{"compound": "Si0.5Ge0.5(100)-(2×1), with one H on each dimer atom, then modified (added O: 13.1 per nm²)", "system": "recoil ejection of SiO from the surface, kick along the outward normal to the group SiO as a whole with ligands that it shared with its neighbours, which has 3 Si-O and 1 O-Si bonds to the surface and whose Si lies 4.83 Å below the highest atom, 1.22 nm² cell at 0 K, one trajectory after a recoil of 22.4 eV", "method": "r2SCAN molecular dynamics", "Δz(SiO, t = 5.53 fs) [Å]": 0.53, "Δz(SiO, t = 11.58 fs) [Å]": 1.04, "Δz(SiO, t = 18.76 fs) [Å]": 1.52, "Δz(SiO, t = 28.63 fs) [Å]": 2.08, "Δz(SiO, t = 38.99 fs) [Å]": 2.56, "Δz(SiO, t = 50.54 fs) [Å]": 3.02}